First-principles data

We ran HSE06 on r²SCAN+rVV10 geometries on t-phase Hf0.5Zr0.5O2 (P42/nmc) doped with 6.25% Sc (cation-site basis) and 3.12% Cl (anion-site basis) (σ = 0, single SQS configuration, Hf15Zr15Sc2O62Cl2) (remark: not checked against measurements; the tetragonal cell is distorted, and is tetragonal only on average) and found that its HOMO offset relative to the polar orthorhombic Pca2_1 phase, with levels aligned at the anions is 0.21 eV and its conduction-band offset relative to the polar Pca21 phase (anion-aligned) is 0.01 eV.
When CH3CH2OH adsorbed on Rh(111) precovered with 1.3 hfac per nm² (1.57 nm² cell, hfac: hexafluoroacetylacetonate) is calculated with RPBE//rev-vdW-DF2 (remark: the same calculation in rev-vdW-DF2 missed its lab check on clean surfaces; the clean surface's cell may differ in width), the adsorption energy relative to that on the clean surface (positive = destabilized) is -0.23 eV.
We ran HSE06 hybrid DFT on the complex formed by a Sn dopant on a Hf site and a Sn dopant on a Hf site in monoclinic HfO2 (energetically preferred configuration in each charge state) (remark: not checked against measurements) and found that its charge-state +1 relaxation volume, Fermi level pinned to the valence band edge is 1.5 Å³ and its relaxation volume for q = +1, EF at the CBM is 1.5 Å³.
When the complex formed by a Mg dopant on a Si site and a N dopant on a C site in 4H-SiC (4H polytype, charge 0, spin 1/2, on the hexagonal site of C and the quasi-cubic site of Si, about C1 symmetry, nucleus: C with 4 Si at 1.88 to 1.90 Å, 2.88 Å from the atom with the most spin, the lower in isotropic coupling's size of 2 such) is calculated with PBEsol on HSE06 geometries, the ¹³C isotropic hyperfine parameter a_iso is 7.52 MHz, the ¹³C anisotropic hyperfine parameter b (A∥ = a + 2b) is 6.03 MHz and the spin density integrated over the atom's Voronoi cell is 0.056 electrons.
We ran harmonic transition-state theory on RPBE//rev-vdW-DF2 on the reaction Ru(EtCp)(dmpd)* → Ru(EtCp)* + dmpd* on Ru(0001) precovered with 7.5 NH per nm² (1.59 nm² cell, dmpd: 2,4-dimethylpentadienyl) (remark: the layer has a lower arrangement that the search missed; DFT didn't follow the whole path; may be too fast, as any rise to the separated fragments isn't counted) and found that its log10 of the unblocked reaction probability per gas-surface encounter at 300 °C (no blocking by the layer) is -35.9.
When N2H4* → NH2NH* + H* on Ir(111) precovered with 2.9 CH2CHCH2/nm² (slab cell with a surface area of 1.03 nm²) is calculated with rev-vdW-DF2 (remark: this method missed its lab check on clean surfaces' barriers), the reaction barrier measured from the adsorbed reactant is 0.68 eV and the ΔΔE_TS (covered − clean, each vs. gas phase) is 0.57 eV.
We ran harmonic transition-state theory on rev-vdW-DF2 on the reaction HN(CH3)2* → N(CH3)2* + H* on Al/Ru-terminated RuAl(110) (remark: this method missed its lab check on barriers) and found that its log10(kf/s⁻¹) at 200 °C is 4.6, its log10(kf/s⁻¹) at 300 °C is 6.1, its log10(kf/s⁻¹) at 400 °C is 7.3, its log10 of the reverse rate constant in s⁻¹ at 300 °C, per site at unit coverages is 4.9 and its log10 of the reactive uptake coefficient per gas-surface collision at T = 300 °C is -0.5.
When the reaction Si-O + H2S → Si-SH + H-O of one molecule with one Si-O bond in methyl-terminated OSG (SiCOH) with Me/Si ≈ 0.33 (Si30C10O55H30 cell) (for the bond with the lowest-energy transition state found) is calculated with rev-vdW-DF2 on r²SCAN+rVV10 geometries (remark: barely checked against measurements; the glass is a bond-switching model; probably about 0.2 eV too low, to judge by coupled cluster on molecules), the barrier to reaction from the molecule's energetically most favourable state beside the bond is 1.58 eV.
We ran RPBE//rev-vdW-DF2 on the reaction Ni(Me-amd)* + H* → Ni* + HMe-amd* on Al-terminated NiAl(100) (HMe-amd: N,N'-dimethylacetamidine, Me-amd: N,N'-dimethylacetamidinate) and found that its activation energy relative to the separately adsorbed reactants is 1.50 eV.
We ran r2SCAN meta-GGA on interstitial H near the Si(001)/SiO2 interface (0.4 Å from interface 1 in a-SiO2, bonded to 1 O for q = +1 and to 1 Si for q = -1) (remark: one site in one model; its rebonding leaves an atom further out short of a bond; the same calculation in HSE06 missed its lab check) and found that its effective Hubbard correlation energy U of the defect at charge 0 is 0.01 eV.
We ran DD-PBE0 on HSE06 geometries on Co at a substitutional site in diamond-cubic Ge (space group Fd-3m) (at the measured lattice, charge 0, spin 1/2, about C3v symmetry, nucleus: Ge with 4 Ge at 2.44 to 2.46 Å, 3.99 Å from the atom with the most spin, mean of 3 alike) (remark: may be spin-contaminated; the isotropic part lacks core polarization) and found that its isotropic ⁷³Ge hyperfine constant is -8.63 MHz and its ⁷³Ge anisotropic hf coupling A_aniso (A∥ = A_iso + 2A_aniso) is -0.06 MHz.
We ran PBEsol ΔSCF on r²SCAN+rVV10 geometries on an N atom (in C12H31MoN4; bonded to 2 C and Mo; accepting an H bond from O) of reacted Mo(NtBu)2(NMe2)2 (turned into C12H31MoN4 (with H from the slab, on O)) on amorphous Al2O3 with 7.2 OH per nm² (coverage 0.45 per nm²) (remark: its lab check passed, but had no case like this; one small patch, and a learned potential made the glass; the surface is metastable, as it has a lower form; other products may be lower) and found that its N 1s binding energy (referenced to the vacuum level of the adsorbate-free surface, calibrated to one measured line) is 403.53 eV.
We ran DFT-LDA on t-phase Hf0.5Zr0.5O2 (P42/nmc) doped with 6.25% Al (cation-site basis) and 3.12% H (anion-site basis) (σ = 0, single SQS configuration, Hf15Zr15Al2O62H2) (remark: not checked against measurements; the tetragonal cell is distorted, and is tetragonal only on average) and found that its shortest pseudocubic lattice parameter is 5.001 Å, its bpc (apc ≤ bpc ≤ cpc) is 5.003 Å and its longest cell edge in the pseudocubic setting is 5.116 Å.
We ran ωB97M-V/SMD//B3LYP-D4 on the TS2 structure for aqueous-phase Al–N scission of Al(OH)F(H2O)-NHAl(OH)2(H2O) (a molecular model of AlN) by the HF2⁻ anion (3 further explicit waters, etchant at 1 mol/L, a path on which the metal first binds the new group; at this point: Al-F forms) and found that its WBI of the Al–N bond to the leaving group is 0.43, its IAO charge on the central Al atom is 1.51 e, its charge of the departing N atom in the intrinsic atomic orbital basis is -1.05 e and its WBI of the forming Al–F bond is 0.12.
We ran RPBE//rev-vdW-DF2 on H2* dissociation to 2 H* on Al3Ta(110) (Al-terminated, 8.6 Cl/nm² precoverage) (slab cell with a surface area of 1.4 nm²) (remark: the surface itself rearranges; the layer has a lower arrangement that the search missed; may include a further rebuilding of the surface; the saddle is mainly another motion than the bond's breaking) and found that its reaction barrier measured from the adsorbed reactant is 0.97 eV.
We ran r²SCAN ΔSCF on r²SCAN+rVV10 geometries on a Ta atom (bonded to H and 5 Cl) of intact adsorbed TaCl5 on TiN(111) covered by 2/3 ML O + 1/3 ML OH, both on the N sites that continue the bulk lattice (adsorbate coverage of 1.08 per nm²) (remark: its lab check passed, but had no case like this; an idealized termination; its calibration, in a metal, may not carry over; a bond of the surface opens; less sure for a transition metal in a compound) and found that its Ta 4f7/2 binding energy (referenced to the Fermi level, calibrated to one measured line) is 25.33 eV.
When polar orthorhombic (Pca21) Hf0.5Zr0.5O2 with Lu on 6.25% of the cation sites and compensating vacancies on 1.56% of the O sites ((111) film at -2% biaxial strain, one quasi-random Hf15Zr15Lu2O63 cell, uniform polarization reversal through the tetragonal structure) is calculated with GGA-PBEsol (remark: the same calculation in r2SCAN+rVV10 missed its lab check; real films switch at far lower fields), the intrinsic Ec from the steepest slope of the path (forward) is 9.0 MV/cm and the Ec (intrinsic, max. path slope, backward) is 8.4 MV/cm.
When the surface reaction HfF3(a) → HfF2(a) + F(a) on the Si termination of HfSi(210) (unit cell axes b < c < a) is calculated with rev-vdW-DF2, the Hf-F separation at the saddle point for the dissociating bond is 2.77 Å, the magnitude of the TS imaginary frequency with the slab atoms held fixed is 64 1/cm, the Bader charge on the adsorbate in the transition state (net) is -0.48 e and the zero-point energy contribution to the forward activation barrier is -0.01 eV.
When the reaction NH* → N* + H* (decomposition of an adsorbed fragment; the group's H moves to a surface Ge atom that is two bonds from its site) bridging the two atoms of one dimer (Si and Si) on otherwise bare Si0.5Ge0.5(001)-2×1 surface, biaxially strained by −2.0% to match the in-plane lattice of Si (in-plane supercell area 2.36 nm²) is calculated with r²SCAN+rVV10 (remark: one random arrangement of the alloy), the TS distance between the H and Ge atoms that become bonded is 1.77 Å, the TS bond length of the N–H bond that is cleaved is 1.57 Å and the lower bound on ν_imag at the transition state is 1315 1/cm.
We ran r2SCAN meta-GGA on a freestanding [110]-oriented nanowire, 0.99 nm in diameter, of Os2Al3 (space group I4/mmm) (wire stoichiometry Al15Os10, 25 atoms in the 1D unit cell, temperature 300 K, axial current flow) (remark: not checked against measurements; partly reconstructed from the ideal cut; magnetic here, unlike the bulk, perhaps spuriously; functionals differ widely on its moments; another spin state competes) and found that its ballistic conductance at -0.2 eV relative to the Fermi level is 4.03 G₀, its ballistic conductance at -0.1 eV relative to the Fermi level is 3.54 G₀, its ballistic conductance at +0.1 eV relative to the Fermi level is 3.15 G₀ and its ballistic conductance at +0.2 eV relative to the Fermi level is 3.53 G₀.
We ran HSE06 hybrid DFT on Co on Hf's site in HfSiO4 (space group I41/amd) (charge -1, spin 2, about C2v symmetry, nucleus: O with 1 Si at 1.63 Å, 1 Co at 2.07 Å and 1 Hf at 2.23 Å, 2.07 Å from the atom with the most spin, mean of 2 alike) and found that its ¹⁷O A_iso is -21.2 MHz, its electron–nuclear dipolar coupling constant T for ¹⁷O (A∥ = A_iso + 2T) is -3.33 MHz, its e²qQ/h for ¹⁷O is -3.99 MHz, its η is 0.86, its spin density integrated over the atom's Voronoi cell is 0.098 electrons and its Ns↑ − Ns↓ in the atom's PAW sphere is 0.011 electrons.
When C on N's site beside a vacancy of N in free-standing monolayer h-BN is calculated with HSE06 hybrid DFT (remark: such values missed their lab check), the (+/0) thermodynamic transition level above the valence band edge is 0.57 eV, the absolute (+1/0) transition level (vacuum level = 0) is -6.00 eV, the (0/-) thermodynamic transition level above the valence band edge is 4.82 eV and the absolute (0/-1) transition level (vacuum level = 0) is -1.75 eV.
When an O atom (neighbours Ga at 1.87 Å (which has 4 O), Ga at 1.94 Å (4 O), Zn at 2.06 Å (3 O), Zn at 2.07 Å (5 O); 3.0 Å from the defect) at an O vacancy (charge 0; the missing O was bonded to 2 Ga and 1 Zn; nearest metals Zn at 1.3 Å, Ga at 1.6 Å, Ga at 2.8 Å, Ga at 3.2 Å and Ga at 3.5 Å) in amorphous oxide of Ga and Zn in the atomic ratio 2:1 is calculated with r²SCAN with a full core hole (remark: such values missed their lab check; a learned potential made the glass; includes a lasting rearrangement of the glass), the oxygen K-edge absorption threshold shift ΔE relative to the same atom in the absence of the defect is 0.56 eV and the ΔE_centroid (O K-edge XAS, relative to the same atom without the defect) is 0.05 eV.
When an isolated Pb adatom on a 1T-PtS2 monolayer is calculated with HSE06//r²SCAN+rVV10 (remark: the same calculation in r2SCAN+rVV10 missed its lab check on barriers; the program warned about an electronic state; may depend on the cell and k-mesh; assumes that the spin changes freely along the path), the adatom migration barrier for hopping in the most favourable direction is 0.174 eV.
When an O atom (bonded to 2 Ga and 1 Zn; 3.42 Å from the defect) at an O vacancy holding one H (charge +1; as H on metal; the missing O was bonded to 2 In, 1 Ga and 1 Zn; nearest metals Ga at 1.6 Å, Zn at 2.1 Å, In at 2.4 Å, In at 2.5 Å and Ga at 3.2 Å) in amorphous In-Ga-Zn oxide (In:Ga:Zn = 4:1:1) is calculated with r2SCAN meta-GGA (remark: such values missed their lab check; a learned potential made the glass), the oxygen-17 quadrupolar coupling C_Q is 5.24 MHz and the quadrupole asymmetry parameter η is 0.65.
When the band of the N-H stretch of hydrogen-bonded NH bonded to two Si (one mode per cell) at the reacting site before the step O-H* + Hf(NMe2)4 → O-Hf(NMe2)3* + HNMe2 on β-Si3N4(0001) surface terminated with 6.0 OH and 6.0 NH per nm² (1.5 nm² per periodic cell) is calculated with rev-vdW-DF2, the average length of the bonds undergoing the stretching vibration is 1.032 Å.
When the complex formed by a Zr dopant on a Si site and a Zr dopant on a Si site in alpha-quartz SiO2 (energetically preferred configuration in each charge state) is calculated with HSE06 hybrid DFT (remark: depends on the cell's size; not checked against measurements), the charge-state +1 relaxation volume, Fermi level pinned to the valence band edge is 19.5 Å³ and the relaxation volume for q = +1, EF at the CBM is 36.3 Å³.
We ran r²SCAN+rVV10 on the reaction Si-O + CH3OH → Si-OCH3 + H-O of one molecule with one Si-O bond in amorphous SiOC (9 at.% C, no H, modeled as Si42C10O64) (at one typical 1.63 Å bond of the attacked SiO4 unit, leaving O shared by 2 Si with a bond angle of 134°, transition-state values) (remark: the glass is a bond-switching model) and found that its imaginary vibrational frequency with the remaining glass atoms frozen is 716 1/cm, its interatomic distance from the attacked Si center to the leaving-group O is 1.97 Å, its Si–O distance (attacked atom to the molecule's O) is 1.78 Å, its distance between the O of the molecule and the transferred H is 1.27 Å and its distance between the leaving-group oxygen and the transferring hydrogen is 1.16 Å.
We ran r2SCAN meta-GGA on regular Si-O bond near the a-Y2O3/a-SiO2 interface (0.7 Å into the amorphous SiO2 from interface 1, total charge 0, reaction: Si-O + H2 → Si-H + H-O) (remark: one path at one site in one model; may include a change elsewhere in the stack; only H's modes are counted; not checked against measurements) and found that its ZPE correction to Ea,fwd with ordinary hydrogen (protium) is 0.020 eV, its forward-barrier shift from zero-point motion with deuterium is 0.014 eV, its zero-point shift of the backward barrier, protium is -0.133 eV, its ΔE_ZPE,rev (D) is -0.094 eV, its ΔZPE of reaction for H is 0.153 eV and its zero-point vibrational energy (ZPVE) correction to the energy of reaction, deuterium case is 0.108 eV.
We ran r²SCAN on HSE06 geometries on Ge on Ga's site next to Mg on Ga's site in beta-Ga2O3 (space group C2/m) (charge +1, spin 1/2, on the Ga site with 4 O at a mean 1.84 Å and the Ga site with 6 O at a mean 2.00 Å, about C1 symmetry, nucleus: Mg with 6 O at 1.99 to 2.11 Å, part of the defect, 2.1 Å from the atom with the most spin) (remark: the isotropic part lacks core polarization) and found that its isotropic part of the ²⁵Mg hyperfine tensor is 1.53 MHz and its anisotropic ²⁵Mg hyperfine coupling constant b (A∥ = a + 2b) is -0.17 MHz.
We ran r²SCAN with a full core hole on an O atom (neighbours Zn at 2.05 Å (which has 5 O), In at 2.12 Å (6 O), In at 2.20 Å (6 O), In at 2.28 Å (6 O)) in amorphous oxide of In and Zn in the atomic ratio 5:1 (sample 1, generated by quenching, no defect introduced, smeared by 1 eV, energy axis anchored to the peak position measured for ZnO) (remark: such values missed their lab check; a learned potential made the glass) and found that its onset energy of the oxygen K-edge NEXAFS spectrum at the 0.25 Mb level is 531.54 eV, its centroid energy of the O K-edge absorption spectrum between 528 and 548 eV is 538.12 eV, its O K-edge XAS peak position (1st of 2 peaks) is 533.0 eV and its position of the 2nd of 2 oxygen K-edge absorption peaks is 537.4 eV.
When an O atom (bonded to 2 In, 1 Ga and 1 Zn; 3.60 Å from the defect) at an O vacancy holding two H (charge 0; as two H on metals; the missing O was bonded to 4 In; nearest metals In at 2.2 Å, In at 2.3 Å, In at 2.4 Å, In at 2.8 Å and Zn at 3.0 Å) in amorphous phase of In-Ga-Zn-O with 2:1:3 cation stoichiometry is calculated with r2SCAN meta-GGA (remark: not checked against measurements; a learned potential made the glass; with the core hole its sign may differ), the initial-state oxygen 1s core-electron binding energy minus its mean value in the film without defects is -0.13 eV and the initial-state chemical shift of the O 1s XPS binding energy from the same atom's defect-free value is 0.04 eV.